Compound  Space group  Case  Method  Remark  Result
Mo(CO)2(NO)* → Mo(CO)2* + NO* on Mo(110)  -  -  rev-vdW-DF2  this method puts whole depositions too far uphill  reaction energy relative to isolated adsorbed species, without coadsorbate interactions 0.04 eV
bare Ru(0001)  -  reaction MoOF4 → MoOF3* + F*, 1.01 nm² cell, gas at 10 Pa  transition-state theory on optB88-vdW//r2SCAN+rVV10  r2SCAN+rVV10 missed its lab check on sticking probabilities; a higher saddle may lie on the way  common logarithm of the rate coefficient for the reverse process (per second) at 250 °C 9.1
calcium–arsenic neutral-atom pair in isolation  -  lowest electronic state found, head-on collision, by centre-of-mass energy  scalar-relativistic r2SCAN  not checked against measurements  minimum approach distance at an energy of 1000 eV 0.530 Å; minimum approach distance at an energy of 3000 eV 0.362 Å
SiH4 on Ge(100)(2×1) with a single OH and a single H on each dimer, the OH groups aligned on one side of the row  -  coverage 0.78 per nm², intact  ωB97M-V//r2SCAN+rVV10  not checked against measurements  Ead (negative values indicate attraction to the surface) -0.35 eV
a-InGaZnO4 (cooling rate 270 K/ps)  -  Ga atom (bonded to 5 O at 1.86 to 2.08 Å), defect-free, quenched sample 1  DFT (r2SCAN)  such values missed their lab check; a learned potential made the glass  nuclear quadrupole coupling constant C_Q of ⁷¹Ga 16.6 MHz; EFG asymmetry parameter η 0.39
substitutional Ti on Al sites at the Al3Sc(111)/O-terminated α-quartz SiO2(0001) coincidence interface  -  one solute atom per 0.87 nm², matched at 3:4 surface cells, rotated by 30°, SiO2 strained by 1.7% and 1.7%  DFT (r2SCAN)  not checked against measurements; an idealized interface, with no sites tried inside the SiO2; the partner has distorted; a lower structure may exist; the conductor would break within itself first; the fracture surfaces are metastable; the bare oxygen-rich face may have a lower form  E_seg^FS, substitutional solute from bulk Al3Sc to the Al3Sc fracture surface (negative = bound) -0.21 eV
a single Cu adatom at an A step (with a square microfacet) of Co(0001)  -  -  transition-state theory on r2SCAN+rVV10 with RPBE's prefactor  this method missed its lab check on barriers  Γ_hop per path for step descent at 25 °C 16 s⁻¹; Γ_hop per path for step descent at 100 °C 2600 s⁻¹; Γ_hop per path for step descent at 250 °C 850000 s⁻¹; Γ_hop per path for step descent at 400 °C 2.1e+07 s⁻¹
vacancy-compensated Ga-doped Hf0.5Zr0.5O2 (monoclinic, P21/c) with 6.25% Ga on cation sites and 1.56% vacancies on O sites  -  clamped to the polar phase's (001) plane at -2% biaxial strain, in its own lowest orientation, one quasi-random Hf15Zr15Ga2O63 cell  DFT (LDA)  not checked against measurements  tr(ε^S)/3 (static, relative) 17.8; static ε^S33 in the film frame, long axis along the normal and twofold axis in the plane 15.4; orientationally averaged ε∞ 5.12; minimum principal value of the static relative permittivity tensor at fixed strain 15.0; second-largest principal static permittivity at constant strain 18.6; highest principal static relative permittivity at constant strain 19.8
2H-tungsten disulphide  P63/mmc  I at the S position  r2SCAN+rVV10  this charge state isn't settled  Bader charge on I for defect charge state q = -1 -0.21 e
Hf(NEt2)4 adsorbed on amorphous SiO2 with 4.1 OH per nm²  -  coverage 0.34 per nm², reacted: HfC16H41N4 (with H from the surface, on O)  HSE06-D3//r2SCAN+rVV10  the same calculation in r2SCAN+rVV10 missed its lab check; one small patch, and a learned potential made the glass; the surface is metastable, as it has a lower form; other products may be lower  adsorption energy with surface reaction, referenced to the gas-phase molecule (exothermic negative) -2.42 eV
lanthanum-doped wurtzite GaN (8.33% of cation sites)  -  (0001) film at 0% biaxial strain, one quasi-random Ga44La4N48 cell, uniform polarization reversal through the layered hexagonal structure  r2SCAN+rVV10  not checked against measurements  switching barrier Eb 507.8 meV per formula unit; total energy change on polarization reversal with the dopant configuration frozen 1.2 meV per formula unit; half of the polarisation reversal 2P_s along the c-axis 126.5 μC/cm²
aqueous GeH(GeH3)2-H + NH2O⁻ reaction (Ge–H scission in a cluster model of Ge)  -  3 further explicit waters, etchant at 1 mol/L, direct path with no adduct  PBE0-D3(BJ)/SMD//B3LYP-D4  this method missed its lab check; ωB97M-V's barriers for Ge and SiGe are far above those from measured etch rates  ΔG‡ at 25 °C (maximum rise in G from the reactants or any prior minimum) 126.8 kJ mol⁻¹; lg(k/s⁻¹) per bond from Eyring theory at 25 °C and c(etchant) = 1 mol/L -9.4